Simulation summary

monoclinic zirconium(IV) oxide (P2<sub>1</sub>/c), (Ti<sub>Zr</sub> + C<sub>O</sub>) complex, charge +2, on the O site with 3 Zr at 2.05 to 2.16 Å, atom: O with 1 C at 1.49 Å, 2 Zr at 2.21 to 2.22 Å and 1 Ti at 2.34 Å, 1.5 Å from the defect; PBEsol ΔSCF on r2SCAN geometries (remark: such values missed their lab check); ΔE<sub>B</sub>(O 1s) relative to the same site in the perfect lattice: 1.71 eV; ΔE<sub>B</sub>(O 1s) relative to the perfect-crystal O site average: 1.49 eV
HfO<sub>2</sub> on In<sub>2</sub>O<sub>3</sub> (both amorphous), O atom (bonded to 1 N at 1.22 Å and 1 In at 2.39 Å with an angle of 114°; bonded to the added N; 1.6 Å into the amorphous In2O3 from the interface) at an O vacancy with 2 N in place of 2 O beside it (charge +6; 0.7 Å into the amorphous In2O3 from the interface) in a stack; HSE06 ΔSCF (remark: atoms' shifts narrowly missed their lab check; one small model of the interface; includes a wider rearrangement of the stack; an unsure alignment; atoms move off their sites; the defect has rebonded away from its first site); O 1s chemical shift relative to the same atom in the absence of the defect: 3.25 eV
amorphous SiO<sub>2</sub> film with Ru(0001) top and bottom electrodes and 1.1 × 10¹⁴ cm⁻² of extra oxygen, O atom (bonded to 1 Si at 1.66 Å, 1 Al at 1.88 Å and 1 Ru at 2.20 Å; bonded to the added Al; 1.6 Å into the amorphous SiO2 from the electrode's outer plane) at Al on Ru's site (in the electrode's outer plane) in a stack; r2SCAN ΔSCF (remark: atoms' shifts narrowly missed their lab check; one small model of the interface); O 1s chemical shift relative to the same atom in the absence of the defect: 0.38 eV
pristine copper (111) substrate, O atom (in C6H5CoO; bonded to C) of the adsorbed product of the step CoCp(CO)2 → Co(C5H5)(CO)* + CO*, surface coverage 1.14 nm⁻²; PBEsol ΔSCF on r2SCAN+rVV10 geometries (remark: not checked against measurements; not fully relaxed in its magnetic state; the product may have lower forms); E<sub>B</sub>(O 1s) plus adsorbate-free surface work function, minus E<sub>B</sub> of O bonded to C in gaseous CoCp(CO)2: -2.54 eV